Computed values

Compound	Space group	Case	Functional	Result
CuScO2 (copper scandium oxide)	P4/mmm	-	PBE+D3(BJ)	mass per unit volume 5.601 g cm⁻³; mean NN distance 2.037 Å; unit cell dimension a 3.842 Å; cell parameter along the c axis 2.821 Å; average distance from the Sc site to its 4 nearest neighbors 2.383 Å
InGaN2	P3m1	-	SCAN	direction-averaged hole mass m_h (harmonic mean) 0.226 m_e
GaB3N3P	P3m1	with the lattice vectors of AlB3N3P	PBE+D3(BJ)	DOS within ~0.2 eV of E_F 0.177 states/eV per atom
AlY2ScO6	R3	with the lattice vectors of ScIn2AlO6	PBE	mean NN distance 1.993 Å; average distance from the Y site to its 6 nearest neighbors 2.259 Å